Computed values

We ran rev-vdW-DF2 on platinum atom replacing sulfur in a free-standing 2H-MoS2 monolayer and found that its most stable charge with Fermi level in mid gap is 0.00 e. When interstitial W inside the layer in free-standing monolayer WSe2 (2H) under 4% biaxial tension is calculated with HSE06 hybrid DFT, the most stable charge with Fermi level in mid gap is 0.00 e, the highest stable charge is 1 e and the lowest stable charge is 0.00 e. We ran rev-vdW-DF2 on the cross-layer W_SV_S complex in suspended monolayer 2H-WS2 and found that its most stable charge with Fermi level in mid gap is 0.00 e. We ran dielectric-dependent range-separated hybrid r2SCAN on ruthenium atom replacing molybdenum in a free-standing 2H-MoTe2 monolayer (remark: a charge is only barely stable) and found that its most stable charge with Fermi level in mid gap is 0.00 e, its highest stable charge is 2 e and its lowest stable charge is -1 e.